DFT-PBEsol run on niobium in Im-3m, No. 229, carbon interstitial at a screw dislocation with Burgers vector b = 1/2⟨111⟩, b = 1/2⟨111⟩, line direction ⟨111⟩, defect spacing of 8.5 Å along the line finished: distance from C to its nearest atom (in the bulk) = 2.05 Å, Löwdin charge of C (in the bulk) = -0.65 e